DFT-PBE gives the Ni<sub>2</sub>GaBi (100) surface (Pmn2<sub>1</sub>) (film thickness 8.1 Å) a work function of 4.33 eV.
PET-MAD-S 1.6 (machine-learned potential) gives the (11-20) surface plane of thallium arsenic selenide (Tl<sub>3</sub>AsSe<sub>3</sub>) (R3m) (film thickness 14.7 Å) a surface energy of 0.24 J/m2.
PBE+D3(BJ) predicts that bromine on the tellurium site (Br<sub>Te</sub>) in ordered GaTe<sub>0.25</sub>Se<sub>0.75</sub> (P3m1) (1 out of 4) has a substitution energy of -0.04 eV.
WC gives P substituting for Se in a sheet of In2SeS (1 in 9) (remark: doubtful) an ionization energy of 5.81 eV.